First-principles data

Crystal & Space group & Case & Theory & Result \\
\hline
BrPTi & Pmmn & two-dimensional structure, 1 layer & PBE+D3(BJ) & cleavage energy 0.35 J/m2 \\
Ba2TaSnO6 & P4/mmm & K substituting for Ba, 25% K & SCAN & density of states within about 0.4 eV of the Fermi level 0.078 states/eV per atom \\